Calculated properties

Crystal  Symmetry  Case  Theory  Remark  Result
bond cleavage in SiI₃N(CH₃)₂* yielding N(CH₃)₂* and SiI₃* on a hexagonal MoSi₂(101̄1) surface terminated by Si atoms  -  -  r²SCAN+rVV10//rev-vdW-DF2  the same calculation in rev-vdW-DF2 missed its lab check  activation barrier relative to the adsorbed reactant 1.40 eV; TS energy vs. gas-phase reactant 0.54 eV
reaction Mo(N(CH3)2)4* + H* → Mo(N(CH3)2)3* + HN(CH3)2* on Mo(321) precovered with 10.8 H per nm²  -  1.67 nm² surface supercell  optB88-vdW//rev-vdW-DF2  the same calculation in rev-vdW-DF2 missed its lab check on clean surfaces' barriers; the clean surface was searched harder than the layer; only an estimate, as no saddle converged; the clean surface's cell may differ in width; the clean surface's value is doubtful  ΔETS relative to the clean surface (gas-phase reference for both) 2.11 eV
the reaction 2 MoCl5(g) + 10/3 (CH3)2NNH2(g) → Mo2N(s) + 10/3 CH3NCH2(g) + 7/6 N2(g) + 10 HCl(g)  -  -  r²SCAN+rVV10//rev-vdW-DF2  this method missed its lab check, putting depositions too far uphill  reaction energy (electronic) 2.88 eV; Gibbs free energy of reaction at 200 °C and 1 bar partial pressure of each gas -4.55 eV; Gibbs free energy of reaction at 300 °C and 1 bar partial pressure of each gas -5.82 eV; Gibbs free energy of reaction at 400 °C and 1 bar partial pressure of each gas -7.10 eV
gas-phase Ga(C₂H₅)F₂ + Zn(C₂H₅)₂ ligand-exchange product complex before dissociation into Ga(C₂H₅)₂F and Zn(C₂H₅)F  -  in the singlet electronic state  PW6B95-D3(BJ)//ωB97X-D3(BJ)  not checked against measurements  298 K enthalpy referenced to the isolated reactants -164.4 kJ mol⁻¹
bare w-ZnO(101̄0)  -  surface Zn atom (bonded to 3 O, and to Br of the adsorbate; level with the adsorbate-free surface's top heavy atom; Zn-O 1.94 to 2.08 Å, Zn-adsorbate Br 2.43 Å) beside reacted HBr (split into Br (on Zn) and H (on O)), coverage = 0.75/nm2  PBEsol ΔSCF on r²SCAN+rVV10 geometries  its lab check passed, but had no case like this; other products may be lower  ΔEB(Zn 2p3/2) relative to the substrate line 0.84 eV
bare Ir(111)  -  ordered monolayer of the carboxylic acid C7HF5O2 (R-COOH → RCOO* + ½ H2, R = pentafluorophenyl), 3.14 molecules per nm², 2 per cell  r²SCAN+rVV10 on rev-vdW-DF2 geometries  not checked against measurements  work function of the bare surface 5.64 eV
Ru  #194  pair of boron and nitrogen interstitials, 96 atoms in the defect-free supercell  DFT-r2SCAN  -  pair separation r(B–N) for the most stable structure identified 4.30 Å
NaCl-type AlN with 8.33% Zn and 8.33% Sn substitution on the cation sublattice  -  stress-free, Al₄₀Zn₄Sn₄N₄₈ SQS supercell, one configuration  DFT-PBEsol  not checked against measurements  a-axis length 4.126 Å
oxidation of the Si-Si bond in the silicon cluster model SiH(SiH₃)(OH)-SiH₃ by aqueous H₂O₂/NH₃  -  stepwise oxidation mechanism, with 3 additional explicit waters, etchant as a preformed complex at 1 M  B3LYP-D4/C-PCM  this method missed its lab check  free energy difference at 25 °C between the two points that fix the ωB97M-V barrier (upper minus lower) 52.2 kJ mol⁻¹
a-In–Ga–Zn–O with cation ratio In:Ga:Zn = 5:1:6  -  O atom (bonded to 3 In and 1 Zn; 3.14 Å from the defect) at an O vacancy holding one H (charge +1; as H on metal; the missing O was bonded to 2 In and 2 Zn; nearest metals Zn at 2.0 Å, In at 2.1 Å, In at 2.1 Å, Ga at 3.7 Å and Ga at 3.7 Å)  DFT-r2SCAN  not checked against measurements; a learned potential made the glass; includes a lasting rearrangement of the glass; without the cell's charged background, about 0.2 eV higher per unit of positive charge; with the core hole its sign may differ  initial-state contribution to the O 1s binding energy shift from the average over O atoms in the defect-free film 0.31 eV; initial-state O 1s core-level shift (CLS) from the same atom's binding energy in the pristine structure -0.05 eV
hydroxyl-covered monoclinic ZrO₂(1̄11) with a bridging OH density of 4.5 × 10¹⁴ cm⁻²  -  surface Zr atom (bonded to 6 O, and to F of the adsorbate; 1.5 Å below the adsorbate-free surface's top heavy atom) beside intact adsorbed ClF3, coverage = 0.75/nm2  PBEsol ΔSCF on r²SCAN+rVV10 geometries  its lab check passed, but had no case like this; at best metastable, as a reacted form is lower; less sure for a transition metal in a compound  ΔEB(Zr 3d5/2) relative to the substrate line -0.04 eV
free-standing (101) slab of polar orthorhombic (Pca21) HfO₂ with 8 cation layers  -  c as the polar axis, 1 O removed from each side per 36 Å² cell, 2 F added for every O removed  HSE06 on r²SCAN+rVV10 geometries  not checked against measurements; the bare film is only metastable; it may have no barrier to the lower form; only metastable  change in ionization potential relative to the bare film (from the bulk VBM, averaged over both surfaces) 1.94 eV
bare (010) surface of β-Ga₂O₃  -  reaction Ga(OiPr)* + iPrOH(g) → Ga(OiPr)2* + H* (on O) at a top Ga atom (originally bonded to 3 O), surface unit cell of 1.37 nm²  RPBE//r²SCAN+rVV10  not checked against measurements; a state may be metastable; the surface is metastable, as it has a lower form  ΔE_rxn for the ligand-uptake step -0.45 eV
hydrogen transfer from adsorbed CH₃CH₂CH₂CH₃ to the Si-terminated HfSi(210) surface (b < c < a setting) to form adsorbed CH₃CH₂CH₂CH₂  -  -  RPBE//rev-vdW-DF2  not checked against measurements  ΔE_rxn (species adsorbed separately) 0.93 eV
monoclinic β-Ga₂O₃ (C2/m) with 4.17% of the Ga atoms replaced by Re (1.6×10²¹ cm⁻³)  -  charge-neutral periodic doping, site bonded to 6 oxygen atoms, cell fixed to the undoped r2SCAN lattice, dopant site symmetry m, no spin-orbit interaction  DFT-r2SCAN  not checked against measurements; one dopant per cell can't show mixed charge states; dopant states pin the Fermi level, so the carrier count is an estimate  free-electron density normalized to the dopant density (n/N_dop) 0.22
Mo₃Si  #223  vacancy-mediated migration of Rh, occupying the Mo lattice site, associated with a missing Mo atom  RPBE on r²SCAN geometries  not checked against measurements; an upper bound; activation energies built on it missed their lab check  migration energy along [010] 2.74 eV; upper limit on the migration energy for diffusion in all three dimensions 2.86 eV; energy of the highest solute–vacancy exchange transition state above the lowest-energy solute–vacancy pair 1.83 eV
Si2N2O  Cmc21  Al on Si's site next to a vacancy of N, in its lowest form at each charge  DFT-HSE06  the pair may not be bound; the supercell may bias an open shell's anisotropy; its two charges lie on unlike sites or axes; not checked against measurements  Fermi level above EV at which the stable charge state changes between -1 and -2, for a hydrostatic volume change of -1.5% 4.775 eV; Fermi level above EV at which the stable charge state changes between -1 and -2, for a hydrostatic volume change of +1.5% 4.636 eV; Fermi level above EV at which the stable charge state changes between -1 and -2, with -2% biaxial strain in the (001) plane 5.316 eV; Fermi level above EV at which the stable charge state changes between -1 and -2, with +2% biaxial strain in the (001) plane 4.217 eV; Fermi level above EV at which the stable charge state changes between -1 and -2, at -1% strain under uniaxial stress along [100] 4.771 eV; Fermi level above EV at which the stable charge state changes between -1 and -2, at +1% strain under uniaxial stress along [100] 4.638 eV
[Mn(H₃SiO₄)(H₂O)₅]2+ cation in aqueous media  -  octahedral, quintet, ligand bound by 1 O, protonated at O ×3; ligand, in any protonation state: silicate  ωB97M-V/SMD//B3LYP-D4 with no outer waters  -  Wiberg bond index (WBI) for Mn–O(ligand) 0.71; WBI_min(Mn–OH2) 0.19; maximum manganese–water bond order (Wiberg) 0.30
a-In–Ga–Zn–O with cation ratio In:Ga:Zn = 3:1:1  -  Ga atom (bonded to 5 O at 1.87 to 2.00 Å), quenched sample no. 6, free of defects  LAK on r²SCAN geometries  such values missed their lab check; a learned potential made the glass  ⁷¹Ga QCC (C_Q) 6.5 MHz
gaseous In(C5Me5)Me  -  name: methyl(pentamethylcyclopentadienyl)indium  binary-encounter-Bethe (BEB) theory on G0W0 levels//ωB97X-D3(BJ)  not checked against measurements  total electron-impact ionization cross section at 50 eV 34.7 Å²; total electron-impact ionization cross section at 70 eV 36.1 Å²; total electron-impact ionization cross section at 100 eV 34.7 Å²; total electron-impact ionization cross section at 200 eV 27.3 Å²; total electron-impact ionization cross section at 500 eV 16.0 Å²; total electron-impact ionization cross section at 1000 eV 9.67 Å²
GaMe3 adsorbed on fluorinated α-Al2O3(0001), with 5.1 terminal F and 5.1 bridging F per nm²  -  non-dissociative adsorption, θ = 0.73 nm⁻²  r²SCAN+rVV10  not checked against measurements; partly dissociated, with a bond stretched by over 18%; at best metastable, as a reacted form is lower in r2SCAN+rVV10; a bond of the surface opens  adsorption energy, negative when adsorption is favourable -1.05 eV
a (110) superlattice of perovskite SrTiO3 and SrSnO3  -  1 and 1 cation planes in turn, stress-free, space group P21  r²SCAN+rVV10  not checked against measurements  average Sr bond length 2.724 Å; shortest nearest-neighbour bond length at Sr sites 2.511 Å; effective coordination number (ECoN) of Sr 10.0; Δr_max(Sr) from the ideal site 0.09 Å; average Sn bond length 2.040 Å; shortest nearest-neighbour bond length at Sn sites 2.021 Å
atomic sulfur occupying a subsurface interstice of cobalt/silicon-terminated CoSi₂(110)  -  S: 1.2 at./nm², strongest-binding site 2.15–4.3 Å deep  r²SCAN+rVV10 on rescaled rev-vdW-DF2 geometries  the same calculation in rev-vdW-DF2 missed its lab check on pure metals; a host atom moved far off its site  reaction energy for H₂S(g) → S(absorbed) + H₂(g) (negative if exothermic) 3.84 eV; energy relative to adsorbed S 5.18 eV
Nb on Se's site in free-standing monolayer 2H-MoSe2  -  -  DFT-HSE06  a lower bound, as the guest's own compounds aren't counted; not checked against measurements  E_form of the neutral defect, Mo-rich, Nb reference: bcc bulk 2.75 eV; E_form of the neutral defect, Se-rich, Nb reference: bcc bulk 3.91 eV